Calculations on Cd2MgTe3 [No. 44] with HSE yield a calculated band gap of 2.1 eV.
Calculations on Al8SbAs7 [F-43m] with derived from AMSET without the carriers' screening of phonons (r2SCAN's bands fitted to HSE06's, with spin-orbit coupling), and from the phonons' Boltzmann equation (r2SCAN) yield a dimensionless figure of merit at 900 K, optimised over electron concentration, with the phonon thermal conductivity scaled from 300 K of 0.131.
Calculations on Hf2Hg [No. 139] with r²SCAN yield a crystal density of 14.35 g/cm³, a formation energy ΔE_cp relative to the most competing phases of -37 meV/atom, an E_coh of 4.56 eV atom⁻¹ and a density of states at the Fermi level of 0.70 per eV per atom.
With HSE, we obtain for Ca2Li4MgN6Si2 [No. 12] a calculated band gap of 4.6 eV.
Calculations on Ga3Se4 [No. 215] with G0W0@r2SCAN yield a Fermi-level band narrowing in r2SCAN-based single-shot GW of -5 %, a G0W0 occupied bandwidth (r2SCAN starting point) of 1.49 eV and a Fermi-level renormalisation factor Z from single-shot GW on r²SCAN of 0.674.
Calculations on AgP2 [No. 14] with r²SCAN yield an e-ph coupling parameter for 0.05 doped holes per atom using the r²SCAN functional of 0.445, a r2SCAN logarithmically averaged phonon energy ħω_log at a doping of 0.05 holes per atom of 13.7 meV, a r2SCAN-based critical temperature for superconductivity in anisotropic theory under p-type doping of 0.05 holes per atom of 0.9 K and a superconducting T_c at 0.05 holes/atom (r2SCAN) of 0.9 K.
Calculations on Cu2In2S6Si [No. 5] (temperature: 300) with r²SCAN yield a c-axis κ_lat at 300 K from first-principles Boltzmann transport (r²SCAN) of 6.52 W m-1 K-1.
With HSE, we obtain for Te2SO7 [Pmn21] a calculated band gap of 5.0 eV.